Within transition-state theory on r2SCAN+rVV10, the reaction Si-O + H2 → Si-H + H-O of one molecule with one Si-O bond in amorphous SiOₓ with x = 1.5 (modelled as Si44O66) (at one 1.66 Å bond picked for a low transition state, with the attacked Si bonded to 2 O and 2 Si, and the leaving O to 2 Si at an angle of 147° to the bond) (remark: not checked against measurements; the glass is a bond-switching model; no tunnelling or back reaction) is found to have a log10(A/s⁻¹) at 25 °C (ZPE term included in A) of 10.5, a log10 of the first-order rate constant in s⁻¹ at 400 °C for a molecule adjacent to the bond of -4.3, a base-10 logarithm of the per-bond reaction rate in s⁻¹ under equilibrium with the gas phase (p = 1 bar, T = 400 °C) of -7.2, a log10(A/s⁻¹) at 400 °C (ZPE term included in A) of 10.3, a log10 of the first-order rate constant in s⁻¹ at 900 °C for a molecule adjacent to the bond of 1.7 and a base-10 logarithm of the per-bond reaction rate in s⁻¹ under equilibrium with the gas phase (p = 1 bar, T = 900 °C) of -1.3. The reaction Se-Se + HCl → Se-Cl + H-Se of one molecule with one Se-Se bond in amorphous GeSe2 (at one 2.35 Å bond picked as typical, with the attacked Se bonded to 1 Se and 1 Ge, and the leaving Se to 1 Se and 1 Ge at an angle of 99° to the bond) was studied in transition-state theory on r2SCAN+rVV10 (remark: not checked against measurements; a learned potential made the glass; other bonds change too; rough, as the saddle's unstable mode wasn't resolved; no tunnelling or back reaction), where its log10(A/s⁻¹) at 900 °C (ZPE term included in A) equals 12.0.